DFT results

formula	symmetry	case	expt.	functional	remark	result
Bi₂S₃	R3̄c, #167	-	Bi2S3 (Pnma): smallest direct gap 1.7 eV (electrodeposited film)	DD-PBE0	-	theoretical direct band gap 1.813 eV
CaZn₃Ge	P4mm, #99	-	-	GGA-PBEsol	-	in-plane ρλ product 14.92 10⁻¹⁶ Ω m²; ρ_0 × λ (∥ c) 18.26 10⁻¹⁶ Ω m²; Poisson's ratio (Voigt–Reuss–Hill average) 0.211; speed of sound (longitudinal, polycrystalline) 4.832 km/s; polycrystalline transverse sound velocity 2.925 km/s; θ_D from the mean sound velocity 366.2 K
KTlO2	P63/mmc	-	-	SevenNet-l3i5 (machine-learned potential)	-	volume per atom 16.5 Å³ per atom
Ir₂RhAl₃	Cmmm, #65	-1% (001) biaxial strain	-	SCAN+rVV10	doubtful: the average over energy may be far from the value at the Fermi level itself, and can even change the other way	N(E) within ~0.2 eV of E_F 0.240 states/eV per atom
Zr₃Ti₃MgSe₂	P6̄2m, #189	-	-	GGA-PBEsol	-	formation energy from the elements -0.56 eV/atom
K3RbIn2Sb2	Pm	-	-	r²SCAN	-	volume per atom 37.6 Å³ per atom
PdRh₂Pt	I4̄m2, #119	-	-	HSEsol	-	theoretical energy gap 0.00 eV
ScZr₄TiSi₄	P4/m, #83	-	-	WC	doubtful: it includes the strain energy of another functional's geometry	formation energy from the elements -0.89 eV/atom
BeAg₂GeSe₄	I4̄2m, #121	-	-	r²SCAN	-	formation energy from the elements -0.36 eV/atom
MoIrGe	F4̄3m, #216	-	-	HSE	-	volume per atom 16.9 Å³ per atom
Tl₂SiSe₃	P1̄, #2	-	-	GGA-PBEsol	without LO-TO splitting	ω_max(Γ) 444 cm⁻¹
TiAl3-type Pd₃In	I4/mmm, #139	-	-	SOGGA	-	volume per atom 15.5 Å³ per atom